Formula	System	Theory	Remark	Number of target bonds broken and not re-formed
Mo(110), with half a layer of O in threefold hollows (2×1)	one impact of a neutral 35 eV Ar atom, incident along the normal, on a line that passes 0.97 Å from Mo 0.1 Å below the top and 1.70 Å from Mo at the top, slab at 0 K	r2SCAN molecular dynamics	not checked against measurements; one trajectory, not a mean	0.00